Simulation summary

We ran r2SCAN meta-GGA on orthorhombic CaNbO3 and found that its incompressibility is 179 GPa.

We ran r2SCAN meta-GGA on MgTiAu4 (space group Cmmm) and found that its incompressibility is 141 GPa.

When Y4RuAg3 (space group No. 123) is calculated with r2SCAN meta-GGA, the incompressibility is 80 GPa.

When La4Sn2P (space group No. 12) is calculated with r2SCAN meta-GGA, the incompressibility is 51 GPa.